* amorphous InGaZnO4 of low density (5.24 g/cm³), In atom (bonded to 6 O at 2.09 to 2.24 Å), defect-free, quenched sample 6: DFT-r2SCAN (remark: such values missed their lab check, which had only other elements; a learned potential made the glass) ¹¹⁵In nuclear quadrupole coupling constant (C_Q) 145 MHz, asymmetry parameter η of the electric field gradient tensor 0.39